DFT results

H2 adsorbed on Si-terminated MnP-type RhSi(011) (axes b < a < c) precovered with 15.2 H per nm², 1.58 nm² cell / rev-vdW-DF2 / intramolecular H–H bond length of the adsorbed species: 0.75 Å